According to HSE06+SOC, As_Si at the a-Ti0.62(Si,Ge)0.38/Si0.5Ge0.5 contact (sample 2, plane 2, site 3, neighbors: 1 Ti, 2 Ge, 2 Si) has a segregation energy from the bulk of -0.99 eV and a shift of the electron barrier of -0.099 eV.